Computed values

crystal  symmetry  functional  result  lab value
potassium metasilicate  No. 14  r2SCAN shifted to the HSE06 gap  n(589 nm) at 35° from c 1.55; refractive index n along [010] at λ = 589 nm 1.55; n(589 nm) at 17° from the a axis 1.56  K2SiO3 (phase not stated): refractive index = 1.52 (at 589 nm, least principal value, 298 K)
galenobismutite (Bi₂PbS₄)  -  r2SCAN shifted to the HSE06 gap + spin-orbit coupling  refractive index na at 589 nm 4.46; refractive index n along [010] at λ = 589 nm 4.79; refractive index nc at 589 nm 4.85  -
NiCd₂F₆  No. 136  r2SCAN+U shifted to the HSE06 gap  RI at 589 nm (polarization ⊥ c) 1.55; refractive index nc at 589 nm 1.58  -
TmTlTe₂  No. 166  r2SCAN+rVV10 shifted to the HSE06 gap  RI at 589 nm (polarization ⊥ c) 3.33; refractive index nc at 589 nm 3.44  -
Na2TlPuBr6  R3  r2SCAN+rVV10 shifted to the HSE06 gap  RI at 589 nm (polarization ⊥ c) 1.80; refractive index nc at 589 nm 1.79  -
Zn₂TlCs₃Br₈  No. 164  r2SCAN+rVV10 shifted to the HSE06 gap  RI at 589 nm (polarization ⊥ c) 1.83; refractive index nc at 589 nm 1.90  -
Al₃LiRb₂H₁₂  No. 166  r2SCAN shifted to the HSE06 gap  RI at 589 nm (polarization ⊥ c) 1.89; refractive index nc at 589 nm 1.84  -
Pm₂LaCs₃S₆  No. 12  r2SCAN+rVV10 shifted to the HSE06 gap  refractive index along c* at a wavelength of 589 nm 2.21; refractive index n along [010] at λ = 589 nm 2.30; refractive index na at 589 nm 2.30  -